First-principles data

Task: estimate the DD-RSH-CAM result for substitutional strontium on the tungsten site in monoclinic tungsten trioxide (P21/c).
Answer: (+4/+2) charge transition level above the VBM 1.69 eV, (+4/+2) charge transition level below the CBM 2.17 eV, (+2/0) charge transition level above the VBM 1.92 eV, (+2/0) charge transition level below the CBM 1.94 eV, (0/-2) charge transition level above the VBM 2.30 eV and (0/-2) charge transition level below the CBM 1.56 eV

Task: estimate the rev-vdW-DF2 result for gaseous Li2(diglyme)(hfac)2(H2O) (from the crystal with space group P-1, 2 formula units per primitive cell, an ordered model of a disordered crystal).
Answer: lowest harmonic frequency ω_min 8 1/cm

Q: What does HSE06-D3(BJ)//r2SCAN+rVV10 give for the reaction O-Co(iPr-amd)* + N2H4 → O-Co(NHNH2)* + HiPr-amd (co-reactant's ligand exchange; following O-H* + Co(iPr-amd)2 → O-Co(iPr-amd)* + HiPr-amd; the grafted Co is bonded to one O and one OH of the surface; iPr-amd = N,N'-diisopropylacetamidinato) on silanol-terminated SiO2(101) in the α-cristobalite structure, αOH = 4.9 OH/nm² (single silanols only) (1.63 nm² cell) (remark: not checked against measurements; the reference surface isn't in its lowest form; the reference surface relaxed to a lower form)?
A: The ΔE_ads before reaction (negative if bound) is -1.29 eV, the ΔE_rxn from the separated reactants to the separated products is 0.67 eV, the reaction energy for the lowest-energy site found, between separated reactants and separated products is 0.55 eV, the pre-desorption reaction energy, from separated reactants to adsorbed products is -1.08 eV and the E_des of the gaseous product is 1.75 eV.

Task: estimate the HSE06 result for substitutional gold on the zirconium site in monoclinic zirconia (net spin 1 μB at charge -4 and 0 μB at charge -5) (remark: it has rearranged away from the named sites; one charge is never the lowest (negative U); an unsure charge correction; the host also self-traps holes; such values missed their lab check).
Answer: emission linewidth at 0 K for hole capture by the -5 charge state 0.45 eV

Q: What does RPBE ΔSCF on r2SCAN+rVV10 geometries give for an O atom (bonded to C and Hf, and to Ru of the surface; one of 3 alike) of intact adsorbed Hf(OtBu)4 on bare Ru(0001) surface (coverage 0.63 per nm²) (remark: not checked against measurements)?
A: The core-level O 1s binding-energy shift (relative to O bonded to C and Hf in gaseous Hf(OtBu)4, after adding the adsorbate-free surface's work function) is -0.36 eV.

Q: What does HSE06 give for vanadium (V, which isn't a vacancy) on Ge's site in rutile GeO2 (P42/mnm) (charge 0, spin 1/2, about D2h symmetry, nucleus: V with 6 O at 1.91 to 1.92 Å, part of the defect and with the most spin) (remark: transition-metal guests' couplings missed their lab check; the orbital term is left out, and may be large)?
A: The A(⁵¹V) principal value (smallest in magnitude) is -23.1 MHz, the principal ⁵¹V hyperfine coupling constant of intermediate magnitude is 29.8 MHz, the ⁵¹V HFC tensor eigenvalue with the largest absolute value is -323 MHz and the isotropic hyperfine coupling of vanadium-51 due to core polarisation is -257 MHz.

Q: What does one-shot HSE06 on r2SCAN+rVV10 orbitals and geometries give for a free-standing (101) film of 6 cation layers cut from anatase (I41/amd) TiO2 (2×1 cell, bare, doped with 1 La for Ti and 1 F for O per 39 Å² cell, dopants in the middle layers) (remark: not checked against measurements; the k-mesh can miss a band edge)?
A: The IE (higher-E_vac face) is 8.30 eV and the E_vac − E_VBM at the surface with the lower E_vac is 8.26 eV.

Q: What does LDA give for HfO2 (polar orthorhombic Pca2₁) doped with Gd on 6.25% of the cation sublattice and charge-balanced by vacancies on 1.56% of O sites ((111) film at +1% biaxial strain, one quasi-random Hf30Gd2O63 cell, uniform polarization reversal through the tetragonal structure) (remark: not checked against measurements)?
A: The polarization reversal barrier is 59.1 meV per formula unit, the ΔE between final and initial polarization states, E_final − E_initial, with dopants kept on their original sites is 18.9 meV per formula unit and the switched charge density along c divided by two (Ps) is 49.5 μC cm⁻².

Task: estimate the r2SCAN result for diffusion of the pair of substitutional Ge and a vacancy on Al sites along the Σ5 (210)[001] symmetric tilt grain boundary in L12 Al3Sc (remark: not checked against measurements).
Answer: energy change on moving the defect from bulk Al3Sc to the boundary (negative if energetically favourable) -1.26 eV

Q: What does r2SCAN + one-dimensional multiphonon theory with HSE06 coupling give for an oxygen vacancy complexed with substitutional titanium on the hafnium site in monoclinic hafnium oxide (P21/c) (on the O site with 4 Hf neighbours at a mean 2.20 Å, net spin 1 μB at charge -1 and 2 μB at charge -2) (remark: such values missed their lab check badly, and real capture can be far faster)?
A: The direct nonradiative multiphonon electron capture cross section at T = 300 K, initial charge state -1 is 5.8e-18 cm².

Task: estimate the r2SCAN result for interstitial silver diffusion in hexagonal zirconium diboride (P6/mmm) (remark: not checked against measurements; a lower path may be missing).
Answer: in-plane migration barrier, (001) plane 3.94 eV, upper bound on the 3D migration barrier 4.15 eV and diffusion barrier between interstitial sites, excluding paths that rest on a host atom's site 0.17 eV

Task: estimate the transition-state theory on rev-vdW-DF2//r2SCAN+rVV10 result for the etch step (*Si)2(*SiF)SiF → the surface without it + SiF2(g) (SiF2 leaving, with its neighbour's F; biaxially strained by +2%) on Si(100)(2×1) with two F atoms per dimer (one on each Si) (1.23 nm² cell) (remark: r2SCAN+rVV10 missed its lab check on barriers; for the first to leave a perfect terrace; the products lie above the transition state).
Answer: log10 of the barrier-crossing rate constant in s⁻¹ at 25 °C -55.7, log10 of the barrier-crossing rate constant in s⁻¹ at 250 °C -24.9 and log10 of the barrier-crossing rate constant in s⁻¹ at 600 °C -8.5

Task: estimate the HSE06+rVV10 on r2SCAN+rVV10 geometries result for one Cs atom on free-standing monolayer 1T-TiS2 with one S vacancy in the upper face (remark: not checked against measurements).
Answer: Ea for penetration of the sheet from above, from the landing site 6.31 eV and Ea for penetration of the sheet from below, from the landing site 6.22 eV

Q: What does HSE06 give for substitutional technetium on the silicon site in beta-silicon nitride (net spin 3 μB at charge -4 and 2 μB at charge -5) (remark: one charge is never the lowest (negative U); an unsure charge correction)?
A: The ΔQ in the one-dimensional configuration coordinate diagram (-4/-5) is 1.40 amu^½ Å and the ΔR_max between charge states -4 and -5 is 0.12 angstrom.

Q: What does PBE0-D3(BJ)/SMD//B3LYP-D4 with 12 explicit outer waters give for the aqueous equilibrium [Pb(C2H3O2)(H2O)3]⁺ + C2H3O2⁻ ⇌ [Pb(C2H3O2)2(H2O)] + 2 H2O (ligand, in any protonation state: acetate) (remark: the same calculation in ωB97M-V/SMD missed its lab check; the method's mean absolute error on like measurements is 3.3 log units)?
A: The log10 of the association constant at 25 °C is 2.3.

Task: estimate the r2SCAN result for an O atom (bonded to 1 Ga and 2 Zn; 2.79 Å from the defect) at an O vacancy holding two H (charge 0; as two H on metals; the missing O was bonded to 1 Ga and 3 Zn; nearest metals Ga at 1.8 Å, Zn at 2.1 Å, Zn at 2.2 Å, Zn at 3.1 Å and Zn at 3.2 Å) in amorphous Ga-Zn oxide (Ga:Zn = 1:2) (remark: not checked against measurements; a learned potential made the glass; includes a lasting rearrangement of the glass; with the core hole its sign may differ).
Answer: initial-state O 1s core-level binding energy shift relative to the O average in the defect-free film -0.12 eV and initial-state oxygen 1s core-electron binding energy minus that of the same atom without the defect 0.21 eV

Task: estimate the transition-state theory with Eckart tunneling on r2SCAN-D4//ωB97X-D3(BJ) result for the homogeneous gas-phase protolytic reaction between TaI5 and CH3SH producing Ta(CH3S)I4 and HI (remark: the same calculation in ωB97M-V missed its lab check on rates).
Answer: log10(k∞/cm³ molecule⁻¹ s⁻¹) at 100 °C -16.7, log10(k∞/cm³ molecule⁻¹ s⁻¹) at 200 °C -16.3, log10(k∞/cm³ molecule⁻¹ s⁻¹) at 300 °C -16.0 and log10(k∞/cm³ molecule⁻¹ s⁻¹) at 400 °C -15.7

Q: What does HSE06 give for Se on Ge's site in diamond-cubic Ge (Fd-3m) (in its lowest form at each charge)?
A: The isotropic elastic dipole in charge state 0 (positive for lattice expansion) is 6.6 eV.

Task: estimate the LC-ωPBE-D3(BJ)/SMD//B3LYP-D4 result for the aqueous cleavage of the Ge-O bond of Ge(GeH3)2(OH)-OGeH3 (a cluster model of germanium's native oxide) by H3PO4 (3 further explicit waters, etchant at 1 mol/L, associative path) (remark: this method missed its lab check).
Answer: free energy of the product complex with respect to the isolated reactants at 25 °C -4.0 kJ mol⁻¹

Q: What does transition-state theory with Eckart tunneling on r2SCAN-D4//ωB97X-D3(BJ) give for the gas-phase abstraction Rh(EtCp)(chd) + OH → Rh(cyclo[CH2CHCHCHCHCH])(EtCp) + H2O (chd: 1,3-cyclohexadiene) (remark: not checked against measurements; in ωB97M-V at 300 °C it's limited by collisions, so only an upper bound; part of the path wasn't followed, so the barrier may be higher; overstated, as the saddle lies below the reactants)?
A: The log10(k∞/cm³ molecule⁻¹ s⁻¹) at 100 °C is -9.3, the log10(k∞/cm³ molecule⁻¹ s⁻¹) at 200 °C is -9.2, the log10(k∞/cm³ molecule⁻¹ s⁻¹) at 300 °C is -9.2 and the log10(k∞/cm³ molecule⁻¹ s⁻¹) at 400 °C is -9.1.

Q: What does r2SCAN+rVV10//rev-vdW-DF2 give for Ru(Me-amd)2(CO)2 adsorbed on Al-terminated RuAl(100) precovered with 14.9 Al per nm² (1.61 nm² cell, Me-amd: N,N'-dimethylacetamidinate) (remark: the same calculation in rev-vdW-DF2 missed its lab check on clean surfaces; the surface itself rearranges; the layer is metastable; it binds differently on the clean surface)?
A: The shift in adsorption energy vs. the clean surface (positive if weaker) is -0.28 eV.

Q: What does rev-vdW-DF2 give for F* on Si-terminated PtSi(011) (b < a < c) pre-covered with 10.1 Si nm⁻² (1.58 nm² cell) (remark: this method missed its lab check on clean surfaces)?
A: The adsorption energy, with more negative values meaning stronger binding is -5.56 eV and the shift in adsorption energy vs. the clean surface (positive if weaker) is 0.13 eV.

Task: estimate the r2SCAN+rVV10 with HSE06 band edges result for substitutional gallium on the lead site in rock-salt lead selenide (Fm-3m) (remark: this method missed its lab check on levels).
Answer: zero-phonon energy for electron capture at a centre of charge 0 0.56 eV

Task: estimate the RPBE ΔSCF on r2SCAN+rVV10 geometries result for an F atom (bonded to Ta, and to Ni of the surface) of intact adsorbed TaF5 on bare NiSi(010), in the setting Pnma, whose b is the shortest axis (coverage 0.89 per nm²) (remark: not checked against measurements; the thin slab distorts; the surface is metastable, as it has a lower form; partly dissociated, with a bond stretched by over 18%; at best metastable, as a reacted form is lower).
Answer: ΔEB(F 1s) + Φ(adsorbate-free surface), relative to the average over 5 F bonded to Ta in gaseous TaF5 -3.39 eV